tetragonal InPS4 (I-4, #82) by r²SCAN => electron band mass 0.43 m0
trigonal ordered Ga0.5Al0.5N (P3m1, #156), -2% uniaxial strain along [1-100] by PBEsol+D3 => electron band mass 0.23 m0